First-principles data

At the HSE06 level, ordered AgI₀.₅Br₀.₅ (space group Fd3̄m) shows a calculated electronic band gap of 1.9 eV. According to DD-r2SCANH with spin-orbit coupling, sodium orthoplumbate (Na₄PbO₄) (space group P1̄) has a calculated electronic band gap of 4.3 eV. According to HSE06, In₂BaGeTe₆ (space group I422) has a calculated electronic band gap of 1.1 eV. At the HSE06 level, Y2O2(SO4) (space group I-42m) shows a calculated electronic band gap of 7.0 eV. According to HSE06, CdSb₂O₄ (space group P2/m) has a calculated electronic band gap of 3.3 eV. According to r²SCAN, LuNaO₂ (space group P6₃/mmc) has a calculated electronic band gap of 4.1 eV. According to PBE, Au₂Th₂SrSi₄ (space group P6̄m2) has a calculated electronic band gap of 0.0 eV. According to HSE06, sodium hexachloroplumbate (Na₂PbCl₆) (space group P312) has a calculated electronic band gap of 2.5 eV. In the lab, ZnAs2 (P21/c) shows a band gap of 0.92 eV. At the r2SCAN+rVV10 level, ZnAs2 (space group C2221) shows a calculated electronic band gap of 1.1 eV. Experimentally, FeVO4 (P-1) has an optical gap of 2.1 eV. According to r2SCAN+U, CrVO4-type iron vanadate has a calculated electronic band gap of 2.4 eV. According to r²SCAN, PbPd₅P (space group P4/mmm) has a calculated electronic band gap of 0.0 eV. According to PBE, Li2AuSn (space group F-43m) has a calculated electronic band gap of 0.0 eV.